First-principles data

1. oxygen vacancy near the HfO2/Si(001) interface, 1.0 Å into the amorphous HfO2 from interface 2, the lower (001) face of Si against HfO2, total charge 0, reaction: the O vacancy + H2 → 2 H on its cations: r²SCAN+rVV10 (remark: one path at one site in one model; the H2 is bound to the site; may include a change elsewhere in the stack; not checked against measurements) forward activation energy 0.06 eV, reverse barrier 1.41 eV, ΔE_rxn -1.34 eV
2. loss of one H atom from adsorbed CH3OH to the Ru(0001) surface, leaving CH3O* and H*, at an oxygen precoverage of 5.9 atoms per nm², periodic surface cell of 1.02 square nanometres: rev-vdW-DF2 (remark: this method missed its lab check on clean surfaces' barriers) forward activation barrier from the adsorbed reactant 1.02 eV, reverse reaction barrier with respect to separately adsorbed products 0.85 eV, difference in gas-referenced transition-state energy between the covered and clean surfaces (covered − clean) 0.01 eV
3. antipolar Pbca-HfO2 with 3.12% of the host cations replaced by barium and 3.12% by molybdenum, unstressed, disorder represented by a single Hf30BaMoO64 quasirandom cell: r²SCAN+rVV10 V per cation 33.26 Å3
4. clean TiN(100), C atom (in C6H14N; bonded to 3 H and C; one of 4 alike) of the adsorbed product of the step SiH3* → SiH2* + H* (earlier: SiH3(NiPr2) dissociates at its bond to NiPr2), adsorption density 0.86 nm⁻²: r²SCAN ΔSCF on r²SCAN+rVV10 geometries (remark: not checked against measurements; the product may have lower forms; the hole is probably overscreened in this small cell) C 1s binding energy shift with respect to C bound to 3 H and another C in gaseous SiH3(NiPr2) (adsorbate-free surface's work function added) -2.10 eV, final-state part of ΔBE(C 1s) vs. C bonded to 3 H and C in SiH3(NiPr2)(g) (work function Φ of the adsorbate-free surface added) -1.65 eV
5. bond cleavage in (CH3)2NNH2* yielding CH3N(CH2)NH2* and H* on the (110) facet of Mo after preadsorption of 2.3 C5H4Et per nm², periodic surface cell of 1.75 square nanometres: r²SCAN+rVV10//rev-vdW-DF2 (remark: the same calculation in rev-vdW-DF2 missed its lab check on clean surfaces' barriers; any barrier to entering the layer is left out) TS energy vs. gas-phase reactant -0.36 eV
6. amorphous In-Ga-O with In:Ga = 2:1, Ga atom (bonded to 4 O; 3.88 Å from the defect) at interstitial H (charge -1; as H on metal; nearest metals Ga at 1.6 Å, In at 2.3 Å, In at 2.9 Å, In at 3.5 Å and In at 3.6 Å): HSE06 on r²SCAN geometries (remark: such values missed their lab check; a learned potential made the glass; usually not the lowest form at this charge; includes a lasting rearrangement of the glass; the sign means little, as η is near 1) ⁷¹Ga quadrupole coupling C_Q (eQV_zz/h) -34.4 MHz
7. amorphous In-Zn-O with In:Zn = 1:2, O atom (bonded to 1 In and 3 Zn; 3.47 Å from the defect) at an O vacancy (charge +2; the missing O was bonded to 1 In and 3 Zn; nearest metals Zn at 1.8 Å, In at 2.5 Å, Zn at 2.5 Å, Zn at 2.6 Å and In at 3.3 Å): r2SCAN meta-GGA (remark: such values missed their lab check; a learned potential made the glass; includes a lasting rearrangement of the glass) ¹⁷O quadrupole coupling constant (C_Q) -0.97 MHz, quadrupolar asymmetry 0.85
8. amorphous Ga-Zn-O with Ga:Zn = 1:5, O atom (bonded to 2 Ga and 1 Zn; 3.69 Å from the defect) at interstitial H (charge +1; as a hydroxyl; nearest metals Zn at 2.5 Å, Zn at 2.6 Å, Zn at 2.6 Å, Zn at 2.7 Å and Zn at 2.7 Å): LAK on r²SCAN geometries (remark: such values missed their lab check; a learned potential made the glass; includes a lasting rearrangement of the glass) ¹⁷O quadrupole coupling constant (C_Q) 4.61 MHz
9. SrTiO3/CaTiO3 superlattice (perovskite structure, (001) orientation), 3 and 1 cation planes in turn, stress-free, space group Pmc21, pseudocubic axes a ≤ b, single domain at 0 K and fixed strain: DFT-LDA (remark: the same calculation in r2SCAN+rVV10 missed its lab check; functionals disagree over twofold along one direction; the cell is polar, so this may be a frozen ferroelectric's response; omits the quantum motion that keeps real SrTiO3 non-polar) ⟨εs⟩ 176, out-of-plane static dielectric constant 248, static relative permittivity along the a axis 140, static permittivity εb 140, static permittivity parallel to the c axis 248
10. α-Al2O3 (R-3c), interstitial O complexed with a Hf substitutional on Al, charge -1, C1 symmetry, local vibrational mode: the 3rd highest of 3: r2SCAN meta-GGA (remark: its lab check passed, but had no case like this; less sure, as it changed much in a smaller cell; may lie within the host's longitudinal optical band) vibrational frequency in the harmonic approximation 897 cm-1, ¹⁸O-labelled mode wavenumber in the harmonic approximation (label replacing the ¹⁶O of the defect) 889 cm-1
11. IrSi (Pnma), Be on Ir's site: PBEsol on r²SCAN geometries (remark: not checked against measurements) defect formation energy of dissolved Be, chemical potentials fixed by bulk Be and bulk Ir 1.10 eV
12. O_i near the interfaces of Hf0.5Zr0.5O2 with a SiO2 interlayer on Si(001), 0.9 Å into the amorphous SiO2 from interface 1, the upper (001) face of Si against SiO2, bonded to 2 Si at charge +1, bonded to 2 Si at charge -2, Fermi level at the VBM of Si, against O2 molecules: r2SCAN meta-GGA (remark: one site in one model; the defect moves or rebonds away from this site; not converged with the cell's size; its depth differs with its charge; not checked against measurements) ΔEf, charge state -2 -2.54 eV
13. gas-phase protolysis Hf(N(CH3)2)3Cp + N2H4 → Hf(N(CH3)2)2(NH2NH)Cp + HN(CH3)2: ωB97M-V//ωB97X-D3(BJ) Eckart tunneling correction factor for the highest transition state at 100 °C 1.8, Eckart tunneling correction factor for the highest transition state at 200 °C 1.5, Eckart tunneling correction factor for the highest transition state at 300 °C 1.3, Eckart tunneling correction factor for the highest transition state at 400 °C 1.2
14. bare monoclinic ZrO2(-111), Cl atom (bonded to Si) of intact adsorbed SiH2Cl2, coverage 0.75 per nm²: r²SCAN ΔSCF on r²SCAN+rVV10 geometries (remark: its lab check passed, but had no case like this; at best metastable, as a reacted form is lower) Cl 2p3/2 binding energy (referenced to the vacuum level of the adsorbate-free surface, calibrated to one measured line) 203.35 eV
15. ordered Hf0.5Zr0.5O2 (Pc), Y substitutional on Hf complexed with a C substitutional on O, chemically ordered alloy, most stable configuration at every charge state: HSE06 hybrid DFT (remark: the pair may not be bound; the supercell may bias an open shell's anisotropy; not checked against measurements) sensitivity of the defect formation energy to biaxial tensile strain in the (001) plane, charge state -2, electron chemical potential at the VBM -233 meV/%, strain coefficient of the formation energy for uniaxial stress along [100], tension positive, charge state q = -2, EF = VBM -31 meV/%
16. WSe2, recoiling Se atom, 2H polytype, bonded to 3 W, 150-atom cell at 0 K, at r2SCAN+rVV10's lattice, kicked along [-0.18 -0.82 1 0.12], 50° from pointing at a bonded neighbour, on a line that passes 0.8 Å from the W atom 4.1 Å ahead, one trajectory after a recoil of 51.4 eV: RPBE on r²SCAN geometries (remark: not checked against measurements) excess potential energy ΔE_pot over the pristine lattice at the trajectory's highest-energy snapshot 38.10 eV